Calculated properties

Crystal; Symmetry; Method; Height of the lowest singlet exciton above the lowest triplet [meV]; Binding energy of the lowest singlet exciton by the Bethe-Salpeter equation [eV]
OF₂ (oxygen difluoride); Pnma; the Bethe-Salpeter equation (on r2SCAN's bands); 1383.2; 6.397